Calculated properties

Co$_2$MgY$_3$ in #123; r²SCAN; density of states at the Fermi level 0.44 per eV per atom
Sc2Ni2Zn in P4/mbm; r²SCAN; density of states at the Fermi level 0.81 per eV per atom